{"compound": "monoclinic HfO2", "system": "pair made of a substitutional tungsten impurity at the hafnium site and an oxygen-site vacancy, on the O site with 4 Hf neighbours at a mean 2.20 Å, net spin 2 μB at charge +2 and 1 μB at charge +1, in a metastable form at charge +2", "method": "DD-r²SCAN", "remark": "such values missed their lab check", "emission linewidth at 0 K for electron capture by the +2 charge state [eV]": 0.48}
{"compound": "4H-SiC", "space_group": "P6_3mc", "system": "pair made of silicon on the carbon site and an interstitial oxygen atom, on the quasi-cubic site of C, net spin 1 μB at charge +1 and 0 μB at charge 0", "method": "r²SCAN", "remark": "one charge is never the lowest (negative U); such values missed their lab check", "emission linewidth at 0 K for electron capture by the +1 charge state [eV]": 0.45}
{"compound": "wurtzite AlN", "space_group": "P6_3mc", "system": "pair made of a substitutional carbon impurity at the nitrogen site and an aluminum-site vacancy, net spin 0 μB at charge +2 and 1 μB at charge +1", "method": "DD-r²SCAN", "remark": "it has rearranged away from the named sites; the same atoms are lower as another defect; one charge is never the lowest (negative U); an unsure charge correction; such values missed their lab check", "emission linewidth at 0 K for electron capture by the +2 charge state [eV]": 0.62, "emission FWHM at 0 K for hole capture in charge state +1 [eV]": 0.64}
{"compound": "hexagonal GaN", "system": "pair made of a substitutional calcium impurity at the gallium site and a substitutional phosphorus impurity at the nitrogen site, net spin 1 μB at charge 0 and 0 μB at charge -1", "method": "r²SCAN", "remark": "the pair isn't bound at some charges; such values missed their lab check", "emission linewidth at 0 K for electron capture by the 0 charge state [eV]": 0.36}